DFT results

Calculations on a Zn atom (bonded to 4 O; 3.54 Å from the defect) at an O vacancy (charge +2; the missing O was bonded to 2 In and 1 Zn; nearest metals In at 2.0 Å, In at 2.1 Å, Zn at 2.3 Å, Ga at 3.1 Å and Zn at 3.2 Å) in amorphous InGaZnO$_4$ with a low mass density of 5.24 g cm⁻³ with r2SCAN meta-GGA (remark: such values missed their lab check; a learned potential made the glass; includes a lasting rearrangement of the glass) yield a ⁶⁷Zn quadrupole coupling C_Q (eQV_zz/h) of 20.6 MHz and a quadrupolar asymmetry of 0.61.